* Cu2La2O5 (Pbam), -2.4% biaxial strain in the (001) plane: DFT (PBEsol) density of states within about 0.4 eV of the Fermi energy 0.240 states/eV per atom, mean in-plane normal stress in the tension-positive convention -6.903 GPa
* FeMn5 (Amm2): r²SCAN-L (remark: doubtful: the average over energy may be far from the value at the Fermi level itself, and can even change the other way) density of states within about 0.2 eV of the Fermi energy 1.254 states/eV per atom
* wurtzite CSn (P63mc): r2SCAN meta-GGA E − E(R3m) -1.72 meV atom⁻¹
* MoNiRuW (Pmm2): DFT (PBEsol) density of states within about 0.2 eV of the Fermi energy 0.943 states/eV per atom, mean carrier speed at the Fermi energy 3.488 10⁵ m/s